First-principles data

compound  case  method  net spin on all the Ag atoms [electrons]  net spin on all the N atoms [electrons]  net spin on all the O atoms [electrons]  net spin on all the Zn atoms [electrons]
ZnO  complex formed by a N substitutional on O and an Ag substitutional on Zn (NO–AgZn), +3 charge state, S = 1/2, symmetry close to Cs  HSE06  -0.11  0.81  0.27  0.02